1. BaIKO6Sr (R3, no. 146): r²SCAN average electron effective mass 0.58 m₀
2. Ga2O6Sr3 (I4/mmm, no. 139): r²SCAN average electron effective mass 0.38 m₀
3. RbNaZn2P2 (P-3m1): GAM average electron effective mass 0.16 m₀
4. Ba2O2SeTeZn2 (P3m1, no. 156): GGA-PBEsol average electron effective mass 0.21 m₀